{"compound": "InGaZnO4 with an amorphous structure", "system": "O atom (bonded to 2 Ga and 1 Zn; 3.06 Å from the defect) at interstitial H (charge -1; as H on metal; nearest metals Zn at 1.7 Å, Zn at 1.7 Å, In at 2.6 Å, Ga at 3.3 Å and Zn at 3.3 Å)", "method": "r2SCAN", "remark": "not checked against measurements; a learned potential made the glass; usually not the lowest form at this charge; without the cell's charged background, about 0.2 eV higher per unit of positive charge; with the core hole its sign may differ", "initial-state O 1s binding energy relative to the average for oxygen in the defect-free film [eV]": 0.02, "O 1s BE shift (initial state only, same atom, defective minus pristine) [eV]": -0.02}